one Na interstitial in organosilicate glass (SiCOH) with one CH3 per Si, net charge +1, Fermi energy at midgap, cell average over ground-state sites by DD-PBE0 on r²SCAN geometries (remark: not checked against measurements; the glass is a bond-switching model) => formation energy with μ_Na set to the energy of an isolated Na atom -2.59 eV
wurtzite GaN [P6_3mc], N self-interstitial (N_i), total magnetic moment 2 μB for q = +1 and 1 μB for q = 0 by DFT-r2SCAN => mass-weighted atomic displacement between the relaxed +1 and 0 charge states 2.57 amu^½ Å, largest atomic displacement between the +1 and 0 charge states 0.34 Å
pristine (100) surface of TiN, MoCl5 adsorbed on a full inhibitor layer of trimethoxy(phenyl)silane (bound by SiPh(OMe)3 → SiC8H11O2* + CH3O*; 1.1 per nm²), less one molecule per cell,, surface cell area 1.78 nm² by r²SCAN+rVV10 => shortest adsorbate–surface Cl–Ti distance (Cl of the adsorbate, Ti of the surface) 2.45 Å, height of the precursor's Mo relative to the undisturbed layer's topmost non-H atom -0.9 Å, Bader charge of the adsorbate -1.62 e
hydroxylated wurtzite ZnO(0001), with 5.6 bridging OH per nm², after replacing 3.7 OH per nm² by F, reaction OH(surface) + HF(g) → F(surface) + H2O(g), 1.08 nm² cell by rev-vdW-DF2//r²SCAN+rVV10 (remark: not checked against measurements; the polar slab has an unscreened field) => mean ΔE_rxn from zero up to this coverage -0.38 eV, average ΔE of reaction over the coverage range from 1.9 per nm² to the present coverage -0.30 eV
P-4m2 phase of Si3Ge in which aluminum substitutes for 12.5% of the germanium atoms (1.5×10²¹ dopants per cm³), ordered alloy, periodic dopants in charge state q = 0, undoped lattice parameters from r2SCAN, w/o SOC by LAK on r²SCAN geometries (remark: not checked against measurements) => free holes per dopant 1
gaseous BBr3, name: boron tribromide by CCSD(T)//ωB97X-D3(BJ) => vertical ionization energy 10.61 eV, adiabatic ionisation energy 10.46 eV
electron-impact ion-pair formation from gas-phase GeH2(GeH3) giving GeH(GeH3)⁺ and H⁻ by ωB97M-V//ωB97X-D3(BJ) (remark: not checked against measurements) => 0 K thermochemical limit for the reaction 9.82 eV
(001) surface of CuCl2, top Cu atom (originally bonded to 4 Cl) carrying 1 CH3CN, 1.67 nm² supercell by r²SCAN+rVV10 (remark: a lower magnetic state may exist; a state may be metastable; another spin state is close in energy; includes a change of distant moments) => atoms-in-molecules (AIM) Bader charge of Cu 1.01 e, total ligand charge from Bader analysis 0.09 e, outward displacement Δz of the copper atom 2.00 Å, minimum bond length of the Cu atom to the surface 2.22 Å, number of surface bonds retained by the Cu atom 3
atomic H adsorbed on Ir(111), with a quarter layer of O in fcc hollows (2×2), adsorbate surface density 0.98 × 10¹⁸ m⁻² by rev-vdW-DF2 (remark: not checked against measurements) => adsorption energy (negative if bound) -2.92 eV, energy of adsorption from half an isolated H2 molecule -0.49 eV
NiAl(110) with 4.3 fluorine atoms per square nanometre on the terrace, etch step *NiF + *F → NiF2(g) (the Ni is an adatom, and takes F from the terrace), 0.92 nm² supercell by r²SCAN+rVV10 (remark: not checked against measurements; the open-shell product is less sure) => net reaction energy after product desorption 3.34 eV, ΔE_des of the gaseous product 3.44 eV, desorption energy of the gas-phase product from its most stable adsorbed configuration found 3.68 eV
Σ41 (910)[001] symmetric tilt grain boundary in bcc Nb by DFT-r2SCAN (remark: may depend on the cell's size) => distance from the center of the largest interstitial hole to the nearest nucleus 2.40 Å
an isolated pair of neutral Cs and Hg atoms, lowest electronic state found, head-on collision, by centre-of-mass energy by scalar-relativistic CCSD(T) (remark: not checked against measurements) => r_min at 1 eV 2.833 Å, r_min at 3 eV 2.424 Å, r_min at 10 eV 1.985 Å, r_min at 30 eV 1.643 Å, r_min at 100 eV 1.315 Å, r_min at 300 eV 1.052 Å
H interstitial defect in amorphous Ga2O3, model 6 (180 atoms/cell), Fermi level at EC, reservoir ½H2 by DD-PBE0 (remark: a learned potential made the glass; not checked against measurements) => formation energy at the most stable site in charge state +1 -0.06 eV, energy of formation at the most favourable site (charge -1, only the hydride included at -1) -0.28 eV
gaseous WI5⁺, singlet, cation of: tungsten pentaiodide by ωB97X-D3(BJ) (remark: a ground state's spin is unsure; the ion may have a lower form) => net Hirshfeld charge on the W atom 0.29 e, lowest net atomic charge on I from Hirshfeld population analysis 0.03 e, highest q_Hirshfeld among the I atoms 0.19 e
ZrB2 [P6/mmm], AlB2-type structure, in shear on (10-11) along [-12-10], other stresses relaxed by DFT-r2SCAN => lowest vibrational frequency of a small supercell strained 24.5% in shear (rigid translations removed, imaginary shown as negative) 2.90 THz
H-loss step SiH3* → SiH2* + H* on the ScSi(010) slab (Sc/Si-terminated, bulk cell edges c < a < b) by optB88-vdW//rev-vdW-DF2 (remark: the same calculation in rev-vdW-DF2 missed its lab check) => reaction barrier measured from the adsorbed reactant 0.31 eV